{"compound": "the reaction (CH3)3CNH2* → (CH3)3CNH* + H* on Mo(110) precovered with 2.3 (Cp) per nm²", "system": "1.75 nm² cell", "method": "rev-vdW-DF2", "remark": "this method missed its lab check on clean surfaces' barriers; the clean surface's cell may differ in width", "coverage-induced shift of the transition-state energy from its clean-surface value, both relative to the gas phase [eV]": 0.34}